First-principles data

CaPtH4(100) slab (#71), 9.6 Å film
functional: PET-MAD-S 1.6 (machine-learned potential)
γ_surf: 0.61 J m-2